Calculated properties

PBE+U predicts that KCrS2 (space group R-3m) has a strongest infrared line of 286 cm⁻¹, a strength of the strongest infrared line of 796 km/mol per formula unit, a strength per volume of all the infrared lines of 12.02 km/mol per Å³, a share of the strongest infrared line in the strength of all of 78 % and a highest vibration at Γ, without the longitudinal shift of 323 cm⁻¹.
r2SCAN+rVV10 gives KTlAg2S2 (space group Pm) a strongest infrared line of 289 cm⁻¹, a strength of the strongest infrared line of 276 km/mol per formula unit, a strength per volume of all the infrared lines of 7.33 km/mol per Å³, a share of the strongest infrared line in the strength of all of 25 % and a highest vibration at Γ, without the longitudinal shift of 331 cm⁻¹.
PBE+U gives potassium manganese fluoride (K2Mn3F12) (space group R-3m) a strongest infrared line of 567 cm⁻¹, a strength of the strongest infrared line of 2164 km/mol per formula unit, a strength per volume of all the infrared lines of 17.75 km/mol per Å³, a share of the strongest infrared line in the strength of all of 47 % and a highest vibration at Γ, without the longitudinal shift of 639 cm⁻¹.